First-principles data

At the PBE0-D3(BJ)//ωB97X-D3(BJ) level, the gas-phase dissociation W(OH)2 → W(OH) + OH (remark: not checked against measurements; a ground state's spin is unsure) shows a ΔE$_{diss}$(0 K) of 5.30 eV.
According to ωB97M-V//ωB97X-D3(BJ), gaseous CoCp(CO) (name: carbonyl(cyclopentadienyl)cobalt) (remark: a ground state's spin is unsure) has an adiabatic ionisation potential (AIP) of 7.19 eV.
According to PBEsol, the Mo impurity on the (100) surface of Cu [Fm$\bar{3}$m] (Mo embedded in the topmost layer at the base of the step, replacing one Cu, Mo–Mo spacing 7.6 Å along the step, steps running along [011] between 11.4 Å terraces on non-reconstructed vicinal (9 $\bar{1}$ 1)) has a height relative to the unrelaxed step edge of -1.66 Å, an in-plane offset Δx from the unrelaxed step edge in the step-down direction of 1.34 Å and a closest Mo-Cu contact of 2.52 Å.
At the r2SCAN on r2SCAN+rVV10 geometries level, the adsorbed product of the step Hf(NMe2)4 → Hf(NMe2)3* + NMe2* on bare Mo(110) (coverage 0.89 per nm²) (remark: the product may have lower forms) shows a work function Φ of the adsorbate/substrate system of 2.98 eV.
At the HSE06 on r2SCAN geometries level, an O atom (neighbours Zn at 1.95 Å (which has 4 O), Zn at 1.98 Å (5 O), Zn at 2.03 Å (5 O), Zn at 2.12 Å (4 O); 2.5 Å from the defect) at interstitial H (charge 0; as H on metal; nearest metals Zn at 1.7 Å, Zn at 2.0 Å, Zn at 3.0 Å, Zn at 3.2 Å and In at 3.3 Å) in amorphous oxide with a metal composition of In:Ga:Zn = 1:1:4 (remark: a learned potential made the glass; the structure isn't a minimum in HSE06; this form is never the stable one in HSE06) shows a ¹⁷O a$_{iso}$ of -32.7 MHz, a smallest-magnitude principal value of the ¹⁷O hyperfine tensor of -6.2 MHz, an intermediate-magnitude ¹⁷O A-tensor principal component of -6.4 MHz and a ¹⁷O hyperfine tensor eigenvalue of greatest magnitude of -85.6 MHz.
At the a collision-limit estimate on CCSD(T)//PBE0-D3(BJ) level, the gas-phase reaction SiMe3(SiMe3) → SiMe3 + SiMe3 (remark: not checked against measurements) shows an upper-limit estimate of log10(k$_∞$ / s⁻¹) at T = 200 °C of -17.1, an upper-limit estimate of log10(k$_∞$ / s⁻¹) at T = 300 °C of -10.8 and an upper-limit estimate of log10(k$_∞$ / s⁻¹) at T = 400 °C of -6.3.
According to RPBE at r2SCAN's lattice, the Ta$_{\mathrm{Zr}}$-N$_{\mathrm{O}}$ complex in monoclinic ZrO$_2$ [P2$_1$/c] (charge 0, at a 4-fold site of O, C1 symmetry, atom: the defect's N, with 1 Ta, 3 Zr and 3 O as neighbours) has a highest single-atom vibrational wavenumber with all other atoms frozen of 684 cm-1.
At the CCSD(T)//ωB97X-D3(BJ) level, electron-impact dissociative attachment of CF$_3$CH$_2$CHF$_2$ gas forming CHF$_2$CH$_2$CF$_2$ and F⁻ (parent molecule: 1,1,1,3,3-pentafluoropropane) (remark: not checked against measurements) shows a thermodynamic threshold energy at 0 K of 2.06 eV.
According to r2SCAN+rVV10, one N2 molecule in amorphous Si4O5N2 (at one cell's bottleneck, in a ring of 6 Si, 3 N and 3 O atoms, centred 2.06 Å from the nearest atom of the undisturbed glass, closest contact N to N 2.38 Å, at the transition state) (remark: a learned potential made the glass) has a net AIM charge on the molecule of -0.11 e, a molecular bond length d of 1.114 Å, a displacement of the most displaced atom of the amorphous host of 0.53 Å and a host strain energy of 0.92 eV.
According to ωB97M-V/SMD//B3LYP-D4, aqueous Si-Br bond breaking on post-halogen-etch Si (SiH(SiH$_3$)$_2$-Br cluster) with HF as the attacking species (adduct-free direct pathway, 1 M etchant, 3 added explicit waters) (remark: this method missed its lab check; rough, as its top isn't a saddle) has a ΔG‡(25 °C, largest rise from reactants or any earlier minimum) of 29.6 kJ mol⁻¹ and a log10(k$_{Eyring}$/s⁻¹) per bond at 25 °C with 1 mol/L etchant of 7.6.
According to r2SCAN+rVV10, the reaction CHO2* → H* + CO2 at a full inhibitor layer of HCOOH (bound by HCOOH → CHO2* + ½ H2; 7.6 per nm²) on bare Ru(0001) surface (1.57 nm² supercell) has an atoms-in-molecules (AIM) charge of the reacting C atom at the transition state of 1.44 e and an atoms-in-molecules (AIM) charge of the reacting H atom at the transition state of -0.06 e.
At the B3LYP-D4/C-PCM level, aqueous GeH2(SiH3)-H (before any attack on the bond shown by the dash) shows a distance between the central Ge and the leaving H of 1.542 Å.